Simulation summary

Task: estimate the r²SCAN result for AgAuSn2 (#160).
Answer: worst-axis ρ0λ 12.0 ×10⁻¹⁶ Ω m²

Q: What does r²SCAN give for Sr3Cu2In9 (#71)?
A: The width of the energy range where the principal components of Re ε differ in sign is 0.00 eV and the average imaginary part of the interband relative permittivity (800–2500 nm) is 43.